{"formula": "ZrO2 (Pca2₁)", "case": "clamped to the polar phase's (011) plane at 0% biaxial strain, in its own lowest orientation", "xc": "HSE06 on r2SCAN+rVV10 geometries", "remark": "not checked against measurements", "ΔE relative to the polar Pca2_1 film [meV per formula unit]": 0.0}